DFT results

At the r2SCAN+rVV10 level, Ga2AlTe3 (space group C2/m, no. 12) shows a bulk modulus of 23 GPa. According to r²SCAN, MgZr2Ir2 (space group Immm, no. 71) has a bulk modulus of 158 GPa. At the r²SCAN level, Hf6GaSb2 (space group P-62m) shows a bulk modulus of 128 GPa. At the r²SCAN level, LaCrMnC2 (space group I-4m2, no. 119) shows a bulk modulus of 132 GPa. At the r²SCAN level, ScZr2Ni3 (space group P4/mmm, no. 123) shows a bulk modulus of 124 GPa. According to r²SCAN, Ca2Al3Ge (space group Pmm2, no. 25) has a bulk modulus of 48 GPa. At the r²SCAN level, Ti3Ni4Zn2 (space group P-3m1, no. 164) shows a bulk modulus of 164 GPa. According to r2SCAN+rVV10, In2SeS2 (space group P-3m1) has a bulk modulus of 40 GPa. According to r2SCAN+U, CoAl2O4 (space group P3m1) has a bulk modulus of 210 GPa. At the r²SCAN level, RbTaV2O8 (space group Pnma, no. 62) shows a bulk modulus of 30 GPa. According to r²SCAN, La5Sn2Ge (space group Pbam, no. 55) has a bulk modulus of 48 GPa. At the r²SCAN level, YSc4O (space group Cmcm, no. 63) shows a bulk modulus of 67 GPa. At the r²SCAN level, MoAl3 (space group C2/m) shows a bulk modulus of 147 GPa. According to r²SCAN, Hf2AlN (space group R-3m, no. 166) has a bulk modulus of 160 GPa. According to r²SCAN, GdCuO3 (space group R-3c, no. 167) has a bulk modulus of 187 GPa. According to r2SCAN+rVV10, AuCl (space group I4_1/amd, no. 141) has a bulk modulus of 24 GPa. According to r²SCAN, LaSc3Zn2 (space group P4/mmm, no. 123) has a bulk modulus of 57 GPa. According to r2SCAN+rVV10, Ni(IO3)2·2H2O (space group Pbca) has a bulk modulus of 29 GPa. At the r²SCAN level, Dy3Cu3Sb4 (space group I-43d, no. 220) shows a bulk modulus of 84 GPa. At the r²SCAN level, NbMoN (space group P4/nmm, no. 129) shows a bulk modulus of 304 GPa. At the r²SCAN level, Pr9Ga4 (space group I4/m, no. 87) shows a bulk modulus of 44 GPa. At the r²SCAN level, Sc3Ir7Si4 (space group C2/m) shows a bulk modulus of 225 GPa. According to r²SCAN, MgIr2B2 (space group I4/mmm, no. 139) has a bulk modulus of 229 GPa. According to r²SCAN, PdRhTiSe4 (space group Cm, no. 8) has a bulk modulus of 84 GPa.